ordered GaP0.25As0.25Sb0.5 [P-4m2]
functional: DFT (r2SCAN)
heat of formation: -0.29 eV/atom

ScPdSi [P-6m2]
functional: vdW-DF3-opt1
heat of formation: -0.97 eV/atom

Ge7Pb3Si4 [R3m]
functional: LDA+SOC
remark: doubtful: it includes the strain energy of another functional's geometry
heat of formation: 0.23 eV/atom

CoCuGaZn [F-43m]
functional: DFT (PBEsol)
heat of formation: -0.12 eV/atom

SnGe5C2 [R3m]
functional: hybrid DFT (HSE06)
heat of formation: 0.57 eV/atom

ordered In0.4Al0.6As [R-3m]
functional: DFT (PBEsol)
heat of formation: -0.16 eV/atom

CHfN3Ta3 [Pm-3m]
functional: r2SCAN+rVV10
remark: doubtful: it includes the strain energy of another functional's geometry
heat of formation: -1.25 eV/atom

ordered Sc3Pt2Al0.5Ga0.5 [C2/m]
functional: LAK
remark: doubtful: it includes the strain energy of another functional's geometry
heat of formation: -1.11 eV/atom

Pb3Zr2SnO9 [P3m1]
functional: DFT (r2SCAN)
heat of formation: -2.35 eV/atom

BiCO3 [R-3m]
functional: DFT (LDA)
heat of formation: -1.39 eV/atom

AgAu2InSn2 [R3m]
functional: hybrid DFT (HSE06)
heat of formation: -0.14 eV/atom

MgRh2In [Fm-3m]
functional: DFT (r2SCAN)
heat of formation: -0.60 eV/atom